Calculated properties

r²SCAN+rVV10 predicts that a 6-atom Rh cluster on Ru(0001), with a quarter layer of O in hcp hollows (2×2) (unreacted with the surface) (remark: this method missed its lab check; a larger cell may hold a lower, longer shape; rests on an intact structure that is metastable against reacting with the surface; the slab's magnetism may be an artefact) has an energy of the heaped or upright form less the flat-lying form of 1.22 eV.